The Si_{Zr}-Ga_{Zr} complex in monoclinic zirconium oxide (charge 0, spin 1/2, about C1 symmetry, nucleus: Zr with 7 O at 2.06 to 2.22 Å, 2.22 Å from the atom with the most spin) was studied in r²SCAN on HSE06 geometries (remark: a lower, rearranged state exists; the isotropic part is numerically unsure by about 3 MHz; the isotropic part lacks core polarization; in a test radical the isotropic part was over 25% off the all-electron value), where its isotropic component of the ⁹¹Zr hyperfine tensor equals 10.2 MHz.